First-principles data

We ran DFT (r2SCAN) on Sr2FeMoO6 (I4/m) and found that its net magnetic moment μ is 0.40 μ_B/atom. Measurements on it find a saturation moment per atom of 0.3 μB (magnetization).
When monoclinic La4Er2O9 (C2/m) is calculated with HSEsol (remark: 4f moments left out), the net magnetic moment μ is 0.00 μ_B/atom.
When 4H polytype of InAs is calculated with r2SCAN+rVV10, the net magnetic moment μ is 0.00 μ_B/atom.
We ran r2SCAN0 on tetragonal NbO(AsO4) (P4/n) and found that its net magnetic moment μ is 0.00 μ_B/atom.
We ran DFT (r2SCAN) on rhombohedral CuNiAlBr6 (R3) (remark: the magnetic order is undecided) and found that its net magnetic moment μ is 0.22 μ_B/atom.
We ran r2SCAN+rVV10 on Cd5I8 (P2/m) and found that its net magnetic moment μ is 0.00 μ_B/atom.
When AmTe (Fm-3m) is calculated with r2SCAN+rVV10, the net magnetic moment μ is 3.50 μ_B/atom.
We ran DFT (r2SCAN) on hexagonal Si12B13O24N13 (P-6) and found that its net magnetic moment μ is 0.00 μ_B/atom.